First-principles data

Al3BP3As (Pmm2, #25), (010) face, 9.3 Å thick film / LDA / ionization potential (IP) 5.17 eV
Bi2SrLi4 (R-3m, #166), (10-10) face, 6.9 Å thick film / LDA / ionization potential (IP) 3.32 eV
Ga3PAs2 (Cmc2_1, #36), (110) face, 11.6 Å thick film / BEEF-vdW / ionization potential (IP) 5.35 eV
ordered PbSe0.6Te0.4 (Immm, #71), (010) face, 9.4 Å thick film / GGA-PBEsol / ionization potential (IP) 4.46 eV
Be2Zn3Se5 (R3m), (11-20) surface, 7.7 Å film / HSE / ionization potential (IP) 6.44 eV
Mo2SSe2Te, 2D sheet / HSE (remark: doubtful) / ionization potential (IP) 5.35 eV
Al3GaAs2Sb2 (P3m1, #156), (11-20) face, 6.3 Å thick film / GGA-PBEsol / ionization potential (IP) 5.09 eV
GeRhTe3 (R-3), sheet, 3 layers / HSE06+D3 / ionization potential (IP) 5.20 eV
InGa4As2Sb3 (R3m), (11-20) surface, 4.3 Å film / GGA-PBEsol / ionization potential (IP) 4.97 eV
Cs2CaI4 (I4/mmm), (100) surface, 15.1 Å film / HISS / ionization potential (IP) 6.40 eV
Bi2Sc2Sb2Te9 (Cm, #8), 2D sheet, 2L / r2SCAN+rVV10 / ionization potential (IP) 5.15 eV
BeCdZnTe3 (P3m1), (11-20) surface, 4.3 Å film / HSE / ionization potential (IP) 6.06 eV
Cd4ZnS3Se2 (Cm), (010) surface, 8.2 Å film / vdW-DF-cx / ionization potential (IP) 5.89 eV
Sr2GeO4 (strontium orthogermanate) (Fddd, #70), (010) face, 10.4 Å thick film / GGA-PBEsol / ionization potential (IP) 5.24 eV
VCs2F4 (I4/mmm, #139), (100) face, 4.2 Å thick film / HSE03 (remark: not the ground state) / ionization potential (IP) 2.49 eV
Rb2P2MnS6 (P2_1/c, #14), (010) face, 18.3 Å thick film / LDA / ionization potential (IP) 4.18 eV